Computed values

[hybrid DFT (HSE06)] In3Ga4P6As in R3m, +3% biaxial strain in the (0001) plane: out-of-plane strain ε_⊥ for the (0001) orientation = -1.458 %
[DFT (PBEsol)] ZnMn3Ca4 in Pmm2, at 4.5 GPa: atomic volume = 22.1 Å3/atom
[DFT (r2SCAN)] Ti2VIr2CoAl2 in P-4m2, P-4m2 order with 100% unlike pairs: DOS near E_F (about ±0.4 eV) = 0.193 states/eV per atom, spin polarisation in the vicinity of the Fermi level = 55.75 %, largest local spin magnetic moment μ_spin = 2.206 μ_B
[HSE06+D3] C10H6Se2 in P-1, at 0.5 GPa: computed E_g = 3.01 eV
[CHGNet 0.3.0 (machine-learned potential)] cubic SrVO3 in Pm-3m, +0.5% uniaxial strain along [110]: E_strained − E_unstrained = 0.108 meV per atom, uniaxial stress σ (positive in tension) = 0.650 GPa
[WC] AgMo4GeC2 in P-6m2: DOS near E_F (about ±0.2 eV) = 0.553 states/eV per atom
[v2-sregTM] Cu2AuBa in R-3m: DOS near E_F (about ±0.2 eV) = 0.525 states/eV per atom, average v_F = 4.761 10⁵ m/s
[HSE06+D3(BJ)] C9H5F3MoO3 in P1, at 4 GPa: computed E_g = 4.24 eV
[r²SCAN+D4] carbon disulfide in Cmce: computed smallest direct gap = 3.276 eV
[DFT (PBEsol)] NiLa2Sb in Pnma: bulk modulus = 61 GPa
[GFN1-xTB (tight binding)] TaTi3Se8 in P-3m1 (remark: doubtful: it relaxed to a cell whose proportions differ from the given one's by over 8%): atomic volume = 19.0 Å3/atom
[hybrid DFT (HSE06)] V2MgO5 in Cmcm, at 3 GPa: total magnetic moment per atom = 0.25 μ_B/atom